At the MACE-MPA-0 (machine-learned potential) level, Zr5AgIn4 (space group P4/mmm, #123) shows an elastic stiffness constant C44 of 71.96 GPa, a Poisson's ratio (Voigt–Reuss–Hill average) of 0.306, a longitudinal sound speed in the polycrystalline material of 4.466 km s⁻¹, a polycrystalline shear wave velocity of 2.360 km s⁻¹ and a Debye temperature Θ_D from the average sound velocity of 281.5 K.
According to r2SCAN, Ga3AlN2As2 (space group P1, #1) has a lattice parameter a of 3.616 Å, a unit cell dimension b of 6.197 Å, a lattice parameter c of 6.955 Å, a density ρ of 5.231 g/cm^3, a mean nearest-neighbour distance of 2.078 Å and an average nearest-neighbor distance for aluminum atoms of 1.866 Å.
At the PET-OMat-S (machine-learned potential) level, KMgSbBr5Cl (space group P1, #1) shows a volume per atom of 35.5 Å3/atom.
According to PBEsol, the (101) surface of Zr2TiGa2 (space group P4/mbm) (9.9 Å film) has a work function φ of 3.76 eV.
According to r2SCAN, V substituting for Al in Co2AlSi2 (space group P-3m1) (1 in 6) has a substitution energy E_sub of 0.60 eV.
According to PBEsol, MnFe4Al3 (space group P4/mmm, #123) (remark: doubtful) has a spin polarization near the Fermi level of -0.58 %.
According to PBEsol, a mercury-on-indium substitution (Hg_In) (9-fold site) in LaPtIn3 (space group I4mm, #107) (1 of 15 replaced) has a N(E) within ~0.4 eV of E_F of 0.475 states/eV per atom.
At the GAM level, a neutral nickel monovacancy (V_Ni) (site 2 of 5) in MoNi14Ga (space group P4/mmm, #123) (relative to the pure elements, supercell of 32 atoms) (remark: doubtful: it includes the strain energy of another functional's geometry) shows a formation enthalpy of 1.78 eV.